Calculated properties

mBEEF run on KVS2O8 (C2/m) finished: highest spin magnetic moment among all atomic sites = 1.927 μ_B
HISS run on Ta3TiO8 (I-42m) finished: highest spin magnetic moment among all atomic sites = 0.862 μ_B